formula & system & theory & remark & result \\
\hline
amorphous InGaZnO$_4$ quenched at 3 K/ps & Ga atom (bonded to 5 O; 2.14 Å from the defect) at an O vacancy (charge +2; the missing O was bonded to 3 Ga; nearest metals Ga at 1.7 Å, Ga at 2.1 Å, Ga at 2.7 Å, Ga at 2.7 Å and In at 3.3 Å) & r2SCAN & not checked against measurements; a learned potential made the glass; includes a lasting rearrangement of the glass; without the cell's charged background, about 0.2 eV higher per unit of positive charge; with the core hole its sign may differ & initial-state ΔBE(Ga 1s) vs. the Ga mean in the defect-free film 0.11 eV; Ga 1s BE shift (initial state only, same atom, defective minus pristine) 0.02 eV \\
methylated amorphous SiO$_2$ with 2.8 × 10¹⁴ Si-CH$_3$/cm² and 1.4 × 10¹⁴ OH/cm² (SiOCH model) & tricarbonyl(trimethylenemethane)ruthenium adsorbed on a full inhibitor layer of (dimethylamino)dimethyl(octyl)silane (bound by SiMe2(nOct)(NMe2) + H* → SiC10H23* + C2H7N; 0.7 per nm²), 1.45 nm² slab cell, gas phase at 10 Pa & transition-state theory on ωB97M-V//r2SCAN+rVV10 & not checked against measurements; one patch of a glass that a learned potential made; the slab may have a lower form; with estimated vibrations & log10 θ$_{eq}$ of the intact molecule at 250 °C, neglecting reactions -8.8 \\